Calculated properties

Crystal	System	Method	Remark	Stable charge across the gap of In0.5Ga0.5As [e]
As DB (neighbors: 2 Ga, 1 In) with H added, close to the interface between Al$_2$O$_3$ and In$_{0.5}$Ga$_{0.5}$As(110)	d = 0.6 Å into In$_{0.5}$Ga$_{0.5}$As, measured from interface 1 (Al$_2$O$_3$ on the upper (110) face of In$_{0.5}$Ga$_{0.5}$As)	TASK	one site in one model; shallow levels aren't counted; a lower structure may be missing	0.00